Relaxed structures from a DFT study of RuCpEt(CO)2 adsorbed on TiN(111), with a full layer of O in the places of the next N, and H on one O in three

They can include metastable forms and reference structures, such as a clean host or a free molecule. Learned potentials proposed many of the starting structures, and made any amorphous part.

A slab (C9H14N36O26RuTi48), relaxed in r2SCAN+rVV10 with the first 48 atoms held:
134
Lattice="10.3475 0 0 -5.1737 8.9612 0 0 0 31" pbc="T T F"
O 1.725 0 5
O 6.898 0 5
O -0.862 1.494 5
O 4.311 1.494 5
O 1.725 2.987 5
O 6.898 2.987 5
O -0.862 4.481 5
O 4.311 4.481 5
O -3.449 5.974 5
O 1.725 5.974 5
O -0.862 7.468 5
O 4.311 7.468 5
Ti 3.449 0 5.95
Ti 8.623 0 5.95
Ti 0.862 1.494 5.95
Ti 6.036 1.494 5.95
Ti -1.725 2.987 5.95
Ti 3.449 2.987 5.95
Ti 0.862 4.481 5.95
Ti 6.036 4.481 5.95
Ti -1.725 5.974 5.95
Ti 3.449 5.974 5.95
Ti -4.311 7.468 5.95
Ti 0.862 7.468 5.95
N 0 0 7.17
N 5.174 0 7.17
N 2.587 1.494 7.17
N 7.761 1.494 7.17
N 0 2.987 7.17
N 5.174 2.987 7.17
N -2.587 4.481 7.17
N 2.587 4.481 7.17
N 0 5.974 7.17
N 5.174 5.974 7.17
N -2.587 7.468 7.17
N 2.587 7.468 7.17
Ti 1.725 0 8.389
Ti 6.898 0 8.389
Ti -0.862 1.494 8.389
Ti 4.311 1.494 8.389
Ti 1.725 2.987 8.389
Ti 6.898 2.987 8.389
Ti -0.862 4.481 8.389
Ti 4.311 4.481 8.389
Ti -3.449 5.974 8.389
Ti 1.725 5.974 8.389
Ti -0.862 7.468 8.389
Ti 4.311 7.468 8.389
N 0.861 1.499 9.615
N 6.035 1.497 9.617
N -1.72 2.987 9.617
N 3.455 2.989 9.615
N 0.86 4.478 9.615
N 6.035 4.476 9.613
N -1.725 5.977 9.616
N 3.447 5.979 9.615
N -4.307 7.469 9.613
N 0.866 7.468 9.617
N -1.725 8.958 9.613
N 3.446 8.958 9.613
Ti 10.345 0.001 10.832
Ti 2.588 1.495 10.833
Ti 7.76 1.493 10.844
Ti -2.585 4.477 10.841
Ti 2.586 4.481 10.838
Ti -0.001 5.973 10.844
Ti 5.174 5.973 10.833
Ti 0 8.959 10.841
Ti 0.001 2.991 10.859
Ti 5.177 2.989 10.857
Ti -2.585 7.469 10.854
Ti 2.586 7.471 10.859
N -0.859 1.502 12.07
N 4.318 1.503 12.067
N 1.713 2.99 12.068
N 6.889 2.986 12.074
N -0.856 4.47 12.077
N 4.319 4.468 12.067
N -3.443 5.981 12.063
N 1.728 5.982 12.072
N -0.873 7.468 12.071
N 4.296 7.469 12.064
N 1.731 8.949 12.074
N -3.443 8.953 12.059
Ti 3.487 0.068 13.249
Ti 0.901 1.425 13.242
Ti 3.367 2.985 13.249
Ti 3.49 5.905 13.247
Ti 5.957 7.469 13.233
Ti 8.665 0.069 13.262
Ti 6.079 1.423 13.253
Ti 8.545 2.99 13.263
Ti 0.902 4.552 13.267
Ti 6.077 4.553 13.254
Ti -1.687 5.912 13.252
Ti 0.785 7.468 13.258
O 2.589 1.487 14.263
O 7.761 1.488 14.278
O 2.589 4.476 14.27
O 7.756 4.483 14.285
O -0.006 5.973 14.281
O 5.179 5.973 14.261
O -5.17 8.956 14.271
O -0.008 8.957 14.283
O 0.008 2.979 14.383
O 5.17 2.987 14.384
O -2.611 7.48 14.362
O 2.595 7.46 14.385
H 0.095 2.9 15.341
H 5.154 2.993 15.346
H 2.691 7.418 15.344
H -2.75 7.558 15.322
H -0.758 7.973 16.306
H -2.093 5.633 16.403
O 1.154 1.77 16.868
O 4.276 7.051 16.885
C 1.419 0.702 17.21
C -1.915 6.302 17.235
C 5.324 7.389 17.225
C -1.216 7.533 17.183
Ru -3.385 7.971 17.867
C -1.191 8.082 18.506
C -2.325 6.082 18.59
H 4.456 0.045 18.799
H -0.536 1.275 18.94
H -2.86 5.221 18.959
H 3.808 8.684 18.998
C -1.855 7.173 19.366
C 9.727 0.342 19.501
C -4.46 8.595 19.641
H 1.421 0.272 20.176
H 5.763 7.675 20.217
H -2.018 7.31 20.424
H 9.324 0.595 20.488

A slab (C9H14N36O26RuTi48), relaxed in r2SCAN+rVV10 with the first 48 atoms held:
134
Lattice="10.3475 0 0 -5.1737 8.9612 0 0 0 31" pbc="T T F"
O 1.725 0 5
O 6.898 0 5
O -0.862 1.494 5
O 4.311 1.494 5
O 1.725 2.987 5
O 6.898 2.987 5
O -0.862 4.481 5
O 4.311 4.481 5
O -3.449 5.974 5
O 1.725 5.974 5
O -0.862 7.468 5
O 4.311 7.468 5
Ti 3.449 0 5.95
Ti 8.623 0 5.95
Ti 0.862 1.494 5.95
Ti 6.036 1.494 5.95
Ti -1.725 2.987 5.95
Ti 3.449 2.987 5.95
Ti 0.862 4.481 5.95
Ti 6.036 4.481 5.95
Ti -1.725 5.974 5.95
Ti 3.449 5.974 5.95
Ti -4.311 7.468 5.95
Ti 0.862 7.468 5.95
N 0 0 7.17
N 5.174 0 7.17
N 2.587 1.494 7.17
N 7.761 1.494 7.17
N 0 2.987 7.17
N 5.174 2.987 7.17
N -2.587 4.481 7.17
N 2.587 4.481 7.17
N 0 5.974 7.17
N 5.174 5.974 7.17
N -2.587 7.468 7.17
N 2.587 7.468 7.17
Ti 1.725 0 8.389
Ti 6.898 0 8.389
Ti -0.862 1.494 8.389
Ti 4.311 1.494 8.389
Ti 1.725 2.987 8.389
Ti 6.898 2.987 8.389
Ti -0.862 4.481 8.389
Ti 4.311 4.481 8.389
Ti -3.449 5.974 8.389
Ti 1.725 5.974 8.389
Ti -0.862 7.468 8.389
Ti 4.311 7.468 8.389
N 0.862 1.499 9.615
N 6.033 1.497 9.616
N -1.719 2.988 9.615
N 3.452 2.988 9.617
N 0.86 4.478 9.614
N 6.035 4.476 9.613
N -1.725 5.978 9.617
N 3.447 5.977 9.615
N -4.306 7.468 9.615
N 0.865 7.468 9.616
N -1.727 8.958 9.615
N 3.447 8.957 9.611
Ti 0.002 0 10.832
Ti 5.17 -0.001 10.841
Ti 2.586 1.493 10.844
Ti 7.759 1.493 10.833
Ti -2.586 4.479 10.838
Ti 2.585 4.481 10.841
Ti -0.001 5.974 10.844
Ti 5.174 5.971 10.833
Ti 0.003 2.99 10.859
Ti 5.174 2.988 10.857
Ti -2.584 7.469 10.859
Ti 2.587 7.469 10.854
N -0.855 1.504 12.062
N 4.314 1.5 12.073
N 1.711 2.988 12.074
N 6.884 2.987 12.068
N -0.856 4.471 12.073
N 4.318 4.468 12.069
N -3.442 5.981 12.067
N 1.728 5.981 12.07
N -0.874 7.468 12.076
N 4.301 7.467 12.059
N -3.441 8.952 12.07
N 1.729 8.951 12.064
Ti 8.663 0.07 13.24
Ti 6.078 1.424 13.247
Ti 8.543 2.988 13.248
Ti 3.488 5.909 13.244
Ti 5.958 7.471 13.241
Ti 3.491 0.067 13.269
Ti 0.901 1.424 13.255
Ti 3.367 2.986 13.253
Ti 0.902 4.548 13.265
Ti 6.075 4.555 13.257
Ti -1.682 5.906 13.26
Ti 0.79 7.466 13.25
O 2.583 1.49 14.277
O 7.758 1.484 14.263
O 2.587 4.484 14.283
O 7.755 4.475 14.271
O 0.003 5.975 14.281
O 5.168 5.971 14.264
O 0.004 8.959 14.285
O 5.167 8.955 14.27
O -0.01 2.978 14.384
O 5.175 2.985 14.384
O -2.598 7.46 14.383
O 2.609 7.477 14.361
H -0.095 2.905 15.342
H 5.187 2.987 15.346
H -2.711 7.42 15.341
H 2.747 7.553 15.322
H 2.053 5.643 16.346
H 0.735 7.995 16.365
O 9.211 1.75 16.902
O 6.118 7.13 16.863
C 8.928 0.677 17.211
C 1.906 6.286 17.204
C 5.045 7.406 17.181
C 1.211 7.521 17.213
Ru 3.397 7.932 17.841
C 2.356 6.022 18.538
C 1.227 8.027 18.554
H 2.9 5.148 18.862
H 0.767 8.942 18.892
H 0.155 0.296 19.259
C 1.914 7.088 19.364
C 4.551 8.555 19.563
H 5.909 6.864 19.736
H 9.018 0.15 20.183
C 5.172 7.403 20.334
H 2.106 7.189 20.421
H 4.43 6.675 20.667
H 5.689 7.772 21.229
